DFT results

With r2SCAN, we obtain for trigonal B2I8Mg (P-3m1) (remark: doubtful: it includes the strain energy of another functional's geometry) a ΔEf of -0.34 eV/atom.

Calculations on monoclinic Ca2CoO6V (Cm) with PBE+U yield a net magnetization of 0.00 Bohr magnetons per atom.

Calculations on orthorhombic Ga2InN3 (Imm2) with rev-vdW-DF2 yield a ΔEf of -0.37 eV/atom.

Calculations on orthorhombic ClF2NTi2 (Pmmm) (uniaxial [010] strain of -3%) with PBE yield a near-Fermi-level density of states (DOS, window half-width ≈ 0.2 eV) of 0.455 states/eV per atom.

With r2SCAN, we obtain for KLuS2 (R-3m) an electron effective mass m* of 0.53 m_e.

With rev-vdW-DF2, we obtain for orthorhombic Pb4S2SeTe (Pmm2) (P = 4 GPa) (remark: doubtful: the gap is so narrow that the bands may be crossed or inverted) a computed band gap of 0.09 eV.

With r2SCAN, we obtain for Al3NP2 (I-4m2) (remark: without LO-TO splitting) a maximum zone-center phonon frequency (no LO-TO splitting) of 556 cm^-1.

With TPSS, we obtain for orthorhombic O6Pb2ScTa (Amm2) (remark: doubtful) an electron effective mass m* of 0.85 m_e.

Calculations on FePdAs2Se2 (P21) with PET-OMAD-S (machine-learned potential) yield a volume of 16.7 Å³/atom.

Calculations on rhombohedral Ga2In2SSe3 (R3m) (-0.8% isotropic strain within the (0001) plane) with PBE+D3(BJ) yield a ΔE vs. the undeformed cell of 1.063 meV atom⁻¹ and a mean in-plane stress (negative in compression) of -0.757 GPa.

Calculations on Hf2ZrCN2 (I4/mmm) with PBEsol yield a near-Fermi-level density of states (DOS, window half-width ≈ 0.2 eV) of 0.235 states/eV per atom, an isotropically averaged Drude plasma energy of 6.536 eV, an ab-plane unscreened plasma frequency of 7.296 eV, a bare c-axis plasma frequency ωp,c of 4.656 eV, a bulk resistivity × MFP, directional mean of 10.50 10⁻¹⁶ Ω m² and a ρλ perpendicular to the c-axis of 8.577 10⁻¹⁶ Ω m².

With PET-OMat-S (machine-learned potential), we obtain for monoclinic GePt2Si (Pm) a bulk modulus K of 147 GPa.

Calculations on tetragonal HfSe4Zr (P-4m2) with GW (G₀W₀@PBE) yield a computed band gap of 0.75 eV.

With MACE-MPA-0 (machine-learned potential), we obtain for hexagonal Au2HgInSn (P-6m2) a volume of 24.7 Å³/atom.

Calculations on TiC2O6 (C2) with SevenNet-l3i5 (machine-learned potential) yield a min. optical phonon freq. at Γ (imag. as negative) of 82.27 cm^-1.

Calculations on cubic CdSn3Te4 (Pm-3m) with r2SCAN (remark: doubtful) yield a near-Fermi-level density of states (DOS, window half-width ≈ 0.4 eV) of 0.115 states/eV per atom.

With r²SCAN+SOC, we obtain for hexagonal N2TiZr (P-6m2) (remark: doubtful) a mean Fermi speed of 4.171 10⁵ m/s.

Calculations on Fe2PtNi (P4/mmm) with PBEsol yield a volume of 12.1 Å³/atom.

With PBEsol, we obtain for orthorhombic As3Cr4Na4P (Pmm2) (uniaxial [001] strain of +1.6%) an a of 4.023 angstrom, a lattice parameter b of 8.047 angstrom, a c lattice constant of 6.883 angstrom, a ρ of 4.141 g/cm3, an average nearest-neighbor distance of 2.600 angstrom and a minimum first-shell distance around Na of 3.047 angstrom.

Calculations on monoclinic IrPd3 (C2/c) with PET-OMat-S (machine-learned potential) yield a bulk modulus K of 195 GPa.

With PBEsol, we obtain for tetragonal CdSeSnTe (P4/mmm) (with the lattice vectors of PbSnSeTe) an average nearest-neighbor distance of 3.094 angstrom and an average distance from the Cd site to its 6 nearest neighbors of 3.104 angstrom.

With LDA+U, we obtain for orthorhombic Cr2I2OTe (Pmm2) a net magnetization of 1.08 Bohr magnetons per atom.

Calculations on Pb3HgSe4 (R-3m) with PBE yield an a of 4.339 angstrom, a c lattice constant of 42.03 angstrom, a ρ of 8.273 g/cm3 and an average nearest-neighbor distance of 3.040 angstrom.

With PET-OMat-S (machine-learned potential), we obtain for rhombohedral Co3Ir2Si10 (R-3m) a bulk modulus K of 152 GPa.